Simulation summary

Task: estimate the rev-vdW-DF2 result for ZrTiSnS₆ (space group R3) (ε_biax = +1% in the (0001) plane).
Answer: volume per atom 21.9 Å³ per atom

Task: estimate the r²SCAN result for LaIrSbO₆ (space group P312) (ε_biax = -4.5% in the (0001) plane).
Answer: out-of-plane strain ε_⊥ for the (0001) orientation 5.871 %

Q: What does r²SCAN give for Hf₂Ir₂Co₂InSn (space group P4̄m2)?
A: The volume per atom is 16.3 Å³ per atom.

Task: estimate the GGA-PBEsol result for Cs₂HfF₄Cl₂ (space group C2/m).
Answer: computed band gap E_g 5.80 eV

Task: estimate the DFT-LDA result for Pu₂Pt₂Pb (space group P4/mbm).
Answer: E_f -0.70 eV per atom

Q: What does MACE-MPA-0 (machine-learned potential) give for LaPt2Zn2 (space group I4/mmm)?
A: The K_0 is 93 GPa.

Q: What does HSE give for Zn₄HgS₄Te (space group Cm)?
A: The computed band gap E_g is 1.12 eV.

Task: estimate the rVV10 result for C₁₀H₁₀Br₆IN₂P (space group C2/m).
Answer: computed band gap E_g 0.16 eV

Task: estimate the PET-OMAD-S (machine-learned potential) result for Ta4Mo3 (space group R3m).
Answer: elastic Debye temperature θ_D 267.0 K

Task: estimate the PET-OMAD-S (machine-learned potential) result for Ga₂Se₃S₂ (space group Cm).
Answer: K_0 27 GPa

Task: estimate the r²SCAN result for SrMg₅ (space group P6/mmm) (remark: without LO-TO splitting).
Answer: highest Γ-point phonon frequency 281 cm^-1

Task: estimate the HSE result for MnRhCl₆ (space group C2) (120° magnetic spiral).
Answer: net magnetic moment μ 0.00 μB/atom

Task: estimate the HISS result for Hf₅C₄O (space group Immm).
Answer: computed band gap E_g 0.00 eV

Task: estimate the GGA-PBEsol result for Ag₃NbSeTe₃ (space group R3m).
Answer: E_f -0.25 eV per atom

Q: What does revTPSS give for Ir₃RuS₈ (space group R3̄)?
A: The DOS within ~0.4 eV of E_F is 0.612 states/eV per atom.

Q: What does GGA-PBEsol give for NbPt₆Zn (space group P4/mmm)?
A: The volume per atom is 14.9 Å³ per atom.

Task: estimate the MS2 result for Mg₂Y₃Sn (space group P3̄m1).
Answer: computed band gap E_g 0.00 eV

Task: estimate the PET-OMAD-S+D3(BJ) (machine-learned potential) result for Li₄NI (space group P4/nmm).
Answer: volume per atom 18.4 Å³ per atom

Task: estimate the mBJ result for Tl2H4AsPO8 (space group C2) (on the lattice of Cs2H4AsPO8).
Answer: computed minimum direct band gap 6.093 eV

Task: estimate the LDA (VWN) result for L12 CoPt₃ (+0.5% axial strain in the [001] direction).
Answer: DOS within ~0.2 eV of E_F 1.388 states/eV per atom, ⟨v_F⟩ 3.363 10⁵ m/s, spin polarization near E_F -39.69 % and largest local magnetic moment (spin contribution) 1.870 μB
Experiment gives unstrained CoPt3 (L1_2 ordered, Pm-3m) an ordered moment of 1.64 μB (for Co, bulk, chemically ordered, polarized neutron scattering).

Q: What does GGA-PBEsol give for La₂Pt₂CuAuZn₄ (space group P4̄m2)?
A: The volume per atom is 18.9 Å³ per atom.

Q: What does r2SCAN+rVV10 give for Pb₇SiC₄ (space group P3m1)?
A: The volume per atom is 24.0 Å³ per atom.

Q: What does HSE give for WSnO₄ (space group Pnna) (shear strain of +3.6% between the [010] and [001] directions)?
A: The computed minimum direct band gap is 2.197 eV, the strain energy is 3.633 meV atom⁻¹ and the τ is 2.334 GPa.
Experiment gives unstrained WSnO4 (β, P213) an optical gap of 2.91 eV (powder, microcubes).

Q: What does PET-OMat-S (machine-learned potential) give for AuAl₃In₂Se₈ (space group P4̄)?
A: The arithmetic mean of the Voigt and Reuss shear moduli is 17.87 GPa, the VRH Young's modulus is 45.07 GPa, the elastic modulus C11 is 49.00 GPa, the elastic modulus C12 is 27.13 GPa, the elastic modulus C13 is 21.88 GPa and the elastic modulus C33 is 44.81 GPa.